First-principles data

Task: estimate the PBEsol on r2SCAN+rVV10 geometries result for (Nd, Al) co-substituted perovskite BaTiO3 (1 Nd on Ba sites and 1 Al on Ti sites per 8 formula units) (one special quasirandom structure relaxed to zero stress, space group R3m, pseudocubic a ≤ b ≤ c) (remark: not checked against measurements).
Answer: average Born effective charge of O along the a axis -3.03 e, average O Born charge Z* parallel to b -3.03 e and mean Born effective charge Z*cc of O -3.03 e

Task: estimate the ωB97M-V/SMD//B3LYP-D4 result for the third transition state in the aqueous cleavage of the P-O bond of PH(O)(OCH2CH3)-OCH2CH3 by acid hydrolysis with H3O⁺ (3 further explicit waters, etchant at 1 mol/L, associative path; at this point: P-O breaks and H transfer).
Answer: Wiberg bond order (WBO) of the phosphorus–oxygen bond to the leaving group 0.49

Task: estimate the r2SCAN meta-GGA result for a Ga atom (bonded to 5 O; 3.24 Å from the defect) at an O vacancy holding one H (charge -1; as H on metal; the missing O was bonded to 1 In and 2 Ga; nearest metals Ga at 1.7 Å, In at 2.0 Å, Ga at 3.0 Å, Ga at 3.5 Å and Ga at 3.5 Å) in a-InGaO (In:Ga = 1:1) (remark: such values missed their lab check; a learned potential made the glass; it may ionize in a larger cell; metals trap two of the electrons, and in HSE06 such forms are almost never as stable as charge +1; includes a lasting rearrangement of the glass).
Answer: ⁷¹Ga QCC (C_Q) 16.6 MHz and EFG tensor asymmetry 0.76

Task: estimate the r2SCAN+rVV10 result for the etch step (*Si)2(*SiI)SiI + H2O(g) → (*Si)2SiI(OH) + *SiHI (H2O breaking the Si-Si dimer bond) on Si(100)-(2×1):I with one I per dimer atom (cell area 1.18 nm²) (remark: includes the strain of a crowded layer).
Answer: change Δp in the outward component of the cell's electric dipole moment from the starting surface to the activated complex 0.07 e Å, Hirshfeld charge of the reacting O in the TS -0.18 e, Hirshfeld charge of the reacting H in the TS 0.02 e and outward dipole moment of the cell with the products adsorbed, relative to the unreacted surface 0.08 e Å

Task: estimate the transition-state theory on HSE06//r2SCAN+rVV10 with r2SCAN+rVV10's prefactor result for a single Ag atom adsorbed on clean InP(110) (remark: the same calculation in r2SCAN+rVV10 missed its lab check on barriers).
Answer: adatom hop rate per path along the second-easiest diffusion direction at 25 °C 1.0 s⁻¹, adatom hop rate per path along the second-easiest diffusion direction at 100 °C 280 s⁻¹, adatom hop rate per path along the second-easiest diffusion direction at 250 °C 170000 s⁻¹ and adatom hop rate per path along the second-easiest diffusion direction at 400 °C 5.8e+06 s⁻¹

Q: What does r2SCAN meta-GGA give for an O atom (bonded to 3 In and 1 Ga; to 3 In without the defect; 2.99 Å from the defect) at interstitial H (charge -1; as H on metal; nearest metals Zn at 1.6 Å, Ga at 1.8 Å, Ga at 2.6 Å, Ga at 3.2 Å and In at 3.2 Å) in amorphous 1:2:1 indium-gallium-zinc oxide (remark: not checked against measurements; a learned potential made the glass; usually not the lowest form at this charge; includes a lasting rearrangement of the glass; without the cell's charged background, about 0.2 eV higher per unit of positive charge; with the core hole its sign may differ)?
A: The ΔEB(O 1s, initial state) with respect to the pristine-film O average is 0.11 eV and the initial-state O 1s core-level binding energy shift relative to the same atom in the defect-free structure is 0.59 eV.

Task: estimate the r2SCAN meta-GGA result for a Zn atom (bonded to 5 O; to 4 O without the defect; 2.68 Å from the defect) at an O vacancy holding two H (charge +2; as one H on metal and a hydroxyl; the missing O was bonded to 2 In and 2 Zn; nearest metals Zn at 1.9 Å, In at 2.4 Å, Zn at 2.7 Å, In at 2.7 Å and Zn at 3.1 Å) in a-InZnO (In:Zn = 1:2) (remark: such values missed their lab check; a learned potential made the glass; the sign means little, as η is near 1).
Answer: C_Q(⁶⁷Zn) -22.7 MHz and EFG tensor asymmetry 0.93

Q: What does HSE06 on r2SCAN geometries give for a Zn atom (bonded to 4 O at 1.92 to 2.16 Å) in amorphous 1:3:6 indium-gallium-zinc oxide (quenched structure 5, no defects) (remark: such values missed their lab check; a learned potential made the glass)?
A: The C_Q(⁶⁷Zn) is 32.2 MHz.

Task: estimate the harmonic transition-state theory on optB88-vdW//rev-vdW-DF2 result for the reaction TaCp2(NH)* → TaCp2N* + H* on N-terminated ε-TaN(10-11) (remark: the same calculation in rev-vdW-DF2 missed its lab check on barriers).
Answer: log10 of the forward rate coefficient in s⁻¹ at 200 °C -0.6, log10 of the forward rate coefficient in s⁻¹ at 300 °C 1.9 and log10 of the forward rate coefficient in s⁻¹ at 400 °C 3.6

Task: estimate the PBE0-D3(BJ)/SMD//B3LYP-D4 with 12 explicit outer waters result for the acid–base equilibrium [Mn(C2H7NO)(H2O)4]²⁺ ⇌ H⁺ + [Mn(C2H7NO)(OH)(H2O)3]⁺ in aqueous medium (ligand, in any protonation state: ethanolamine) (remark: the same calculation in ωB97M-V/SMD missed its lab check; the method's mean absolute error on like measurements is 2.2 log units; a structure keeps a stray imaginary mode).
Answer: acid dissociation constant (pKa) at 25 °C 6.3

Task: estimate the PBEsol on HSE06 geometries result for an N vacancy (charge +3; 4.0 Å into the Al0.25Ga0.75N from the interface at the Ga face (0001) of Al0.25Ga0.75N; nearest its centre are Al at 2.4 Å, Ga at 2.4 Å and Al at 2.4 Å) in a stack of Al2O3 film on the Al0.25Ga0.75N(0001) substrate (remark: atoms' shifts narrowly missed their lab check; one small model of the interface; the glass has partly ordered).
Answer: initial-state N 1s binding-energy shift caused by the defect (mean over 3 atoms 3.2 Å from the defect's centre, the 4th highest in value of 4 sorts there) 1.22 eV, initial-state N 1s core-level shift (CLS) in binding energy due to the defect for a single atom at 3.2 Å from its centre (3rd highest in value of 4 inequivalent sites there) 1.30 eV, defect-induced ΔEB(N 1s) (initial state, one atom 3.2 Å from the defect center, 2nd highest of 4 distinct values there) 1.37 eV, initial-state ΔBE(N 1s) due to the defect (single atom, highest ΔBE of 4 site types 3.2 Å from defect center) 1.50 eV, defect-induced Ga 2p BE shift in the initial-state approximation (one atom, 3.2 Å from the defect center) 1.25 eV and change in N 1s binding energy on introducing the defect (initial-state model, single atom, lower in value of 2 kinds of site 3.3 Å from the defect centre) 1.26 eV

Q: What does HSEsol give for Hf on Al's site next to a vacancy of La in rhombohedral LaAlO3 (R-3c) (in its lowest form at each charge) (remark: not checked against measurements)?
A: The (-/2-) defect level above the top of the valence band is 0.63 eV.

Task: estimate the r2SCAN+rVV10//rev-vdW-DF2 result for the reaction Ti(N(CH3)2)2Cl2* → Ti(CH3NCH2)(N(CH3)2)Cl2* + H* on Si-terminated C54-TiSi2(111) precovered with 5.1 I per nm² (supercell area of 1.36 nm²) (remark: the same calculation in rev-vdW-DF2 missed its lab check on clean surfaces' barriers; it binds differently on the clean surface).
Answer: ΔETS relative to the clean surface (gas-phase reference for both) 1.19 eV

Q: What does r2SCAN meta-GGA give for Au interstitial in hydrogenated amorphous silicon nitride (a-SiN:H, 20 at.% H) (charge 0 e, most stable site in each amorphous cell, cell-averaged) (remark: this method missed its lab check; the glass is a bond-switching model; the guest binds to a flaw of the glass in some cells)?
A: The shortest interatomic distance from Au is 2.09 angstrom.

Task: estimate the r2SCAN+rVV10 result for the short-circuited TaC(111)/wz-Zn0.67Mg0.33O(0001)/TaC(111) heterostructure with each electrode terminated by its C plane (thickness = 8 cation planes, lower-concentration cation in ordered zigzag chains, misfit strain applied to the rock-salt TaC electrodes, abrupt interfaces and a single domain assumed) (remark: the same calculation in HSE06 missed its lab check; a band edge is near the Fermi level in r2SCAN+rVV10, so carriers may spill into the film).
Answer: n-type SBH (polarization away from the interface) -0.79 eV, electron Schottky barrier height with polarization pointing toward the interface 1.16 eV, hole SBH at the interface on the tail side of the polarization vector 2.91 eV and Schottky barrier for holes ΦBp (P toward the contact) 0.96 eV

Task: estimate the RPBE result for Ni on a Si site at the Σ5 (310)[001] symmetric tilt grain boundary of CaF2-type CoSi2 (one segregated atom for every 0.89 nm² of boundary) (remark: not checked against measurements; the host has moments that may be an artifact; the fracture surfaces are metastable).
Answer: solute-induced change in the work of separation per solute atom in the Rice-Wang model, solute staying where cleavage leaves it (negative = embrittling) -0.07 eV